Q: What does PBE+D3(BJ) give for the (001) face of zinc metastannate (ZnSnO3) (space group C2/m, No. 12) (film thickness 5.9 Å)?
A: The IP is 7.35 eV.

Task: estimate the r²SCAN+rVV10 result for a two-dimensional crystal of 2H-molybdenum ditelluride (space group P63/mmc, No. 194) (1 layer thick).
Answer: IP 5.08 eV
Experiment gives MoTe2 (P63/mmc) an ionisation energy of 4.9 eV ((0001) face, photoemission).

Task: estimate the r²SCAN+D3(BJ) result for the (0001) face of corundum-type rhodium sesquioxide (film thickness 9.3 Å).
Answer: IP 5.10 eV

Q: What does DFT (LDA) give for the (11-20) face of GePbCSn (space group P3m1, No. 156) (film thickness 4.0 Å)?
A: The IP is 4.67 eV.

Q: What does DFT (PBE) give for substitutional phosphorus on the sulfur site (P_{S}) in a sheet of molybdenum disulphide (MoS2) (x_P = 4.17%) (remark: doubtful)?
A: The IP is 5.87 eV.

Task: estimate the DFT (PBEsol) result for the (010) face of tantala (Ta2O5) (space group Cmmm, No. 65) (film thickness 19.7 Å).
Answer: IP 5.67 eV

Q: What does DFT (PBEsol) give for the (11-20) surface of PbSiGe2 (space group R3m) (4.2 Å film)?
A: The IP is 4.71 eV.

Q: What does HSE06@PBE give for the (11-20) face of ordered In0.5Ga0.5N (space group P3m1, No. 156) (film thickness 5.0 Å)?
A: The IP is 6.05 eV.

Q: What does PBEsol+D3 give for a two-dimensional crystal of ordered Mg0.5Zn0.5Cl2 (space group C2/m, No. 12) (2 layers thick)?
A: The IP is 8.06 eV.

Q: What does hybrid DFT (HSE06) give for a two-dimensional crystal of ordered In0.5Ga0.5Se (remark: doubtful)?
A: The IP is 6.56 eV.

Task: estimate the PBE+D3(BJ) result for a sheet of 3R-MoSe2 (space group R3m) (1 layer).
Answer: IP 5.28 eV

Task: estimate the SCAN result for the (010) face of copper germanium selenide (Cu2GeSe3) (space group Cc, No. 9) (film thickness 11.8 Å).
Answer: IP 5.08 eV

Q: What does DFT (r2SCAN) give for the (010) face of GaAlScN3 (space group C2/c, No. 15) (film thickness 4.6 Å)?
A: The IP is 4.21 eV.

Task: estimate the RPBE result for the (11-20) face of TaCuO3 (space group R-3c, No. 167) (film thickness 5.2 Å).
Answer: IP 5.40 eV

Task: estimate the TPSS result for the (010) surface of LiCaN (space group Pnma) (7.3 Å film).
Answer: IP 2.94 eV

Q: What does PBEsol+D3 give for a two-dimensional crystal of Sn5MgO6 (space group Pmm2, No. 25) (2 layers thick) (remark: doubtful)?
A: The IP is 4.51 eV.

Q: What does DFT (r2SCAN) give for the (010) face of GaAl2As3 (space group Imm2, No. 44) (film thickness 6.1 Å)?
A: The IP is 5.43 eV.

Q: What does DFT (LDA) give for a two-dimensional crystal of GaSbSe2Te (space group R3m, No. 160) (1 layer thick) (remark: doubtful)?
A: The IP is 5.50 eV.

Q: What does DFT (PBEsol) give for the (001) face of trirutile-type magnesium tantalate (film thickness 18.4 Å)?
A: The IP is 7.45 eV.

Task: estimate the DFT (PBEsol) result for the (11-20) face of CdHgSTe (space group R3m, No. 160) (film thickness 8.7 Å).
Answer: IP 5.36 eV

Q: What does PBE+D3(BJ) give for a two-dimensional crystal of alpha-arsenic tritelluride (space group C2/m, No. 12) (2 layers thick)?
A: The IP is 4.68 eV.

Q: What does DFT (PBE) give for the (110) surface of PbSnO2 (space group Imma) (5.9 Å film)?
A: The IP is 4.43 eV.

Q: What does DFT (PBE) give for a two-dimensional crystal of Pb4S3O?
A: The IP is 3.85 eV.

Q: What does hybrid DFT (HSE06) give for the (11-20) face of Be2CaAs2 (space group P-3m1, No. 164) (film thickness 9.5 Å)?
A: The IP is 4.32 eV.

Task: estimate the DFT (PBE) result for the (001) face of ordered Mg0.5Zn0.5O (space group I41/amd, No. 141) (film thickness 4.3 Å).
Answer: IP 4.63 eV

Task: estimate the vdW-DF-cx result for the (100) face of ordered AlP0.8As0.2 (space group Imm2, No. 44) (film thickness 7.8 Å).
Answer: IP 5.53 eV

Task: estimate the DFT (r2SCAN) result for a two-dimensional crystal of TiHfGe2Te8.
Answer: IP 4.91 eV

Task: estimate the HSE03 result for substitutional selenium on the sulfur site (Se_{S}) (next to 1 Pt and 2 Sn) in a sheet of Pt2SnS6 (1 out of 18) (remark: doubtful).
Answer: IP 6.52 eV

Q: What does HSE06@PBE give for a two-dimensional crystal of ordered In0.25Ga0.75Se (space group Cm, No. 8) (1 layer thick) (remark: doubtful)?
A: The IP is 6.38 eV.

Task: estimate the DFT (PBE) result for the (010) face of GaInPAs (space group Cm, No. 8) (film thickness 10.2 Å).
Answer: IP 4.99 eV

Task: estimate the DFT (PBEsol) result for the (11-20) face of Hg5SSe2Te2 (space group R3m, No. 160) (film thickness 4.4 Å).
Answer: IP 5.21 eV

Q: What does DFT (LDA) give for the (11-20) face of ordered AlP0.5As0.5 (space group R3m, No. 160) (film thickness 9.9 Å)?
A: The IP is 5.66 eV.